{"compound": "NbRuCo2", "space_group": "P4/mmm", "system": "[001]–[110] shear strain: +4.5%", "method": "WC", "computed energy band gap [eV]": 0.00}
{"compound": "AlBNAs", "space_group": "R3m", "system": "ε_biax = -2% in the (11-20) plane", "method": "HSE06", "computed energy band gap [eV]": 0.85}
{"compound": "HfTa3Pd2Sb6", "space_group": "Fmm2", "method": "HSE06", "computed energy band gap [eV]": 0.00}
{"compound": "GaAl3PAs3", "space_group": "Amm2", "system": "-1.5% biaxial strain in the (001) plane", "method": "HSE06", "computed energy band gap [eV]": 1.90}
{"compound": "Pb2CdI6", "space_group": "P-31m", "method": "evGW0@r²SCAN", "computed energy band gap [eV]": 3.85}
{"compound": "Li2TlGaTe4", "space_group": "I-4", "system": "-2% [001] uniaxial strain", "method": "r²SCAN0", "computed energy band gap [eV]": 2.38}
{"compound": "CaFe2S4", "space_group": "I4/m", "method": "GW (G0W0@r²SCAN)", "computed energy band gap [eV]": 2.62}
{"compound": "MgCN2", "space_group": "R-3m", "system": "-1.6% uniaxial strain along [11-20]", "method": "sX-LDA", "computed energy band gap [eV]": 4.59}